First-principles data

| crystal | method | remark | result |
|---|---|---|---|
| film of I4/mcm TiSb2(112) on Fm-3m Cu(111), lattice match 2 | r2SCAN+rVV10 | - | work of separation W_sep 2.07 J/m2; smallest cross-interface atomic separation 2.44 Å; work function difference (film minus the substrate) -0.398 eV |
| film of Pnma BaSi2O5(100) on P-3m1 MgAl2C2(0001) | r2SCAN+rVV10 | - | work of separation W_sep 0.365 J/m2; smallest cross-interface atomic separation 1.93 Å; interface dipole barrier -3.18 eV |
| C2/c SrSiO3(10-1) on P63/mmc Zr2N2S(10-10) | r2SCAN+rVV10 | - | work of separation W_sep 0.772 J/m2; smallest cross-interface atomic separation 2.13 Å; interface dipole barrier -0.915 eV |
| film of Fm-3m Ca(110) on Cmcm Ca3VN3(001) | r2SCAN+rVV10 | this method failed a lab check: work of separation | work of separation W_sep 1.11 J/m2 |
| film of F-43m BN(110) on P42/mnm MgF2(110), lattice match 2 | r2SCAN+rVV10 | - | work of separation W_sep 0.484 J/m2; smallest cross-interface atomic separation 1.46 Å; interface dipole barrier 0.423 eV |
| film of Fm-3m Th(100) on I4/mcm Ta2Ni(110) | r2SCAN+rVV10 | - | work of separation W_sep 3.65 J/m2; smallest cross-interface atomic separation 2.83 Å; work function difference (film minus the substrate) -0.391 eV |
| film of Fm-3m Ir(110) on C2/m As2Te3(100) | r2SCAN+rVV10 | this method failed a lab check: work of separation | work of separation W_sep 2.96 J/m2 |
| film of Pmn21 Cu2MgSiS4(010) on I-42d CuGaS2(101) | r2SCAN+rVV10 | - | work of separation W_sep 0.346 J/m2; smallest cross-interface atomic separation 2.25 Å; interface dipole barrier -0.205 eV |
| film of Pnma ZrPtGe(001) on R-3m KLuS2(0001) | r2SCAN+rVV10 | this method failed a lab check: work of separation | work of separation W_sep 0.527 J/m2 |
| C2/m TaSb2(001) on F-43m NiMnSb(110) | r2SCAN+rVV10 | - | work of separation W_sep 2.43 J/m2; smallest cross-interface atomic separation 2.64 Å; work function difference (film minus the substrate) -0.717 eV |
| Fm-3m CoSi2(111) on Fm-3m NiSi2(111) | r2SCAN+rVV10 | - | work of separation W_sep 3.47 J/m2; smallest cross-interface atomic separation 2.23 Å; work function difference (film minus the substrate) 0.541 eV |
| film of P4/mmm CoPt(101) on Pm-3m VRh3(111) | r2SCAN+rVV10 | - | work of separation W_sep 4.82 J/m2; smallest cross-interface atomic separation 2.62 Å; work function difference (film minus the substrate) -0.0537 eV |
| film of Pnnm PtO2(010) on Pnma YCrO3(100), lattice match 3 | r2SCAN+rVV10 | - | work of separation W_sep 2.96 J/m2; smallest cross-interface atomic separation 1.90 Å; interface dipole barrier 2.83 eV |
| film of Fm-3m Al(100) on Ia-3d Y3Al5O12(100) | r2SCAN+rVV10 | this method failed a lab check: work of separation | work of separation W_sep 1.36 J/m2 |
| P4/mbm V3B2(201) on F-43m AlAs(110) | r2SCAN+rVV10 | this method failed a lab check: work of separation | work of separation W_sep 2.41 J/m2 |
| film of I4/mmm Sr2ZnN2(001) on Fm-3m NaCl(100) | r2SCAN+rVV10 | - | work of separation W_sep 0.853 J/m2; smallest cross-interface atomic separation 2.62 Å; interface dipole barrier -1.30 eV |